formula; system; theory; remark; formal-charge ionic polarization [μC cm⁻²]
perovskite-type SrTiO3 in which calcium replaces 1 of the strontium atoms and zirconium replaces 1 of the titanium atoms in 8 formula units; one quasi-random cell, stress-free, space group P1, pseudocubic axes a ≤ b ≤ c; DFT-LDA; "not checked against measurements; the perovskite cell's tilts and polarity may come from its cation order; the cell is polar, so this may be a frozen ferroelectric's response; omits the quantum motion that keeps real SrTiO3 non-polar; includes local shifts around the defects"; 13.4
TiO2 in the rutile structure with Ti partially replaced by Sc and V (1 and 1, respectively, in 16 formula units); lowest arrangement found, stress-free, space group Cm, the ideal rutile cell's axes a ≤ b; DFT-LDA; "not checked against measurements; the cell is polar, so this may be a frozen ferroelectric's response; undoped rutile TiO2 comes out much too soft; includes local shifts around the defects"; 6.8
rutile TiO2 with 1 Be for Ti and 1 W for Ti in 16 formula units; lowest arrangement found, stress-free, space group P1, the ideal rutile cell's axes a ≤ b; DFT-LDA; "not checked against measurements; the rutile cell is partly reconstructed; the rutile cell can't hold a distortion that may lower it; the cell is polar, so this may be a frozen ferroelectric's response; undoped rutile TiO2 comes out much too soft; includes local shifts around the defects"; 15.4
anatase TiO2 with 1 Sc for Ti and 1 P for Ti in 16 formula units; lowest arrangement found, stress-free, space group P1, the ideal anatase cell's axes a ≤ b; DFT (PBEsol); "not checked against measurements; the cell is polar, so this may be a frozen ferroelectric's response; includes local shifts around the defects"; 8.4
perovskite-type SrTiO3 in which neodymium replaces 2 of the strontium atoms and aluminum replaces 2 of the titanium atoms in 8 formula units; one quasi-random cell, stress-free, space group Cm, pseudocubic axes a ≤ b ≤ c; DFT (PBEsol); "not checked against measurements; functionals disagree on whether it's polar; the cell is polar, so this may be a frozen ferroelectric's response; omits the quantum motion that keeps real SrTiO3 non-polar; includes local shifts around the defects"; 4.2
(Mg, Nb) co-doped BaTiO3 perovskite (1 Mg and 2 Nb on Ti sites per 8 f.u.); lowest arrangement found, stress-free, space group Cm, pseudocubic axes a ≤ b ≤ c; DFT (PBEsol); "not checked against measurements; the cell is polar, so this may be a frozen ferroelectric's response; includes local shifts around the defects"; 16.8
a (110) superlattice of perovskite BaTiO3 and BaZrO3; 3 and 1 cation planes in turn, stress-free, space group Pmm2, pseudocubic axes a ≤ b; DFT-LDA; "not checked against measurements; the cell is polar, so this may be a frozen ferroelectric's response"; 18.8
Ba-alloyed SrTiO3 perovskite with 4 Ba on the Sr sublattice per 8 formula units; one quasi-random cell, (111) film at 0% biaxial strain, space group Cc, pseudocubic axes a ≤ b ≤ c; DFT-LDA; "not checked against measurements; for one orientation of the dopants; the cell is polar, so this may be a frozen ferroelectric's response; omits the quantum motion that keeps real SrTiO3 non-polar; includes local shifts around the defects"; 12.5
(Mg, W) co-doped BaTiO3 perovskite (1 Mg and 1 W on Ti sites per 8 f.u.); lowest arrangement found, stress-free, space group Cm, pseudocubic axes a ≤ b ≤ c; r2SCAN+rVV10; "not checked against measurements; the cell is polar, so this may be a frozen ferroelectric's response; includes local shifts around the defects"; 16.8
perovskite-type SrZrO3 in which sodium replaces 1 of the strontium atoms and fluorine replaces 1 of the oxygen atoms in 8 formula units; lowest arrangement found, stress-free, space group Pm, pseudocubic axes a ≤ b ≤ c; DFT-LDA; "not checked against measurements; the cell is polar, so this may be a frozen ferroelectric's response; includes local shifts around the defects"; 3.4